Task: estimate the rev-vdW-DF2 result for Ni(cyclo[CCHCHCHCH])(NO) adsorbed on Ni/Si-terminated NiSi(010) (axes b < a < c) (remark: an adsorbate's ring lies on the surface, and has nearly left its metal).
Answer: nearest-neighbour Ni_ads–Si_surf distance 2.31 Å, shortest bond from adsorbate Ni to surface Ni 2.45 Å, nearest-neighbour C_ads–Si_surf distance 1.94 Å, nearest-neighbour C_ads–Ni_surf distance 2.18 Å, nearest-neighbour N_ads–Si_surf distance 1.79 Å and nearest-neighbour O_ads–Si_surf distance 1.73 Å